Simulation summary

Task: estimate the DFT-PBE result for TaMoCo₆ (space group P4/mmm, #123).
Answer: electronic density of states near the Fermi level (within about 0.4 eV) 0.908 states/eV per atom

Task: estimate the DFT-r2SCAN result for neutral interstitial N in Al₂Cu (space group P3̄m1, #164) (27-atom supercell).
Answer: electronic density of states near the Fermi level (within about 0.4 eV) 0.275 states/eV per atom

Q: What does DFT-PBE give for a neutral Hf vacancy (site 2 of 2) in Hf4TiN5 (space group R-3m) (30-atom cell)?
A: The electronic density of states near the Fermi level (within about 0.4 eV) is 0.254 states/eV per atom.

Q: What does DFT-PBE give for B2 AlRh (remark: doubtful)?
A: The electronic density of states near the Fermi level (within about 0.4 eV) is 0.302 states/eV per atom.

Q: What does DFT-PBE give for orthorhombic ditungsten carbide?
A: The electronic density of states near the Fermi level (within about 0.4 eV) is 0.476 states/eV per atom.

Task: estimate the rSCAN result for Si₄Ge₃C (space group P3m1, #156).
Answer: electronic density of states near the Fermi level (within about 0.4 eV) 0.103 states/eV per atom

Q: What does revPBE give for HfZrC₂ (space group P4/mmm, #123)?
A: The electronic density of states near the Fermi level (within about 0.4 eV) is 0.146 states/eV per atom.

Q: What does DFT-PBE give for B2 CoFe (space group Pm-3m)?
A: The electronic density of states near the Fermi level (within about 0.4 eV) is 0.641 states/eV per atom, the DOS spin polarization near EF is -52.71 % and the maximum local spin moment is 2.836 μ_B.
In experiments on it, the ordered moment is 3 μB (B2, for Fe, ordered alloy, approximate value, polarised neutron diffraction).

Task: estimate the WC result for a Ga substitutional on Ge in Ta₂W₃Ge₂Si₈ (space group Fmm2, #42) (16.7% Ga doping).
Answer: electronic density of states near the Fermi level (within about 0.4 eV) 0.255 states/eV per atom

Task: estimate the GFN1-xTB (tight binding) result for a P substitutional on Ge (site 1 of 2) in Si₃CGe₂ (space group P3m1, #156) (1 out of 8).
Answer: electronic density of states near the Fermi level (within about 0.4 eV) 0.128 states/eV per atom

Task: estimate the DFT-r2SCAN result for HfZrN₂ (space group P3m1, #156).
Answer: electronic density of states near the Fermi level (within about 0.4 eV) 0.247 states/eV per atom

Task: estimate the rev-vdW-DF2 result for a P substitutional on Te in PtTe (space group R3̄m, #166) (biaxial ε∥ = +1% on (0001), 12.5% P).
Answer: electronic density of states near the Fermi level (within about 0.4 eV) 0.461 states/eV per atom

Task: estimate the optB86b-vdW result for Al₇Mo (space group Pm3̄, #200).
Answer: electronic density of states near the Fermi level (within about 0.4 eV) 0.301 states/eV per atom

Q: What does DFT-PBE give for CuAl2-type Ta2Ni (space group I4/mcm)?
A: The electronic density of states near the Fermi level (within about 0.4 eV) is 0.933 states/eV per atom.

Q: What does DFT-PBE give for SnBi₂Se₂S (space group Imm2, #44)?
A: The electronic density of states near the Fermi level (within about 0.4 eV) is 0.463 states/eV per atom.

Task: estimate the PW91 result for AlNi (space group P4/mmm).
Answer: electronic density of states near the Fermi level (within about 0.4 eV) 0.431 states/eV per atom, direction-averaged ωp 7.234 eV, ωp (basal plane) 7.287 eV, Drude ħω_p (c-axis component) 7.126 eV, mean ρ0 × λ over crystal directions 7.280 10⁻¹⁶ Ω m² and ρλ perpendicular to the c-axis 7.264 10⁻¹⁶ Ω m²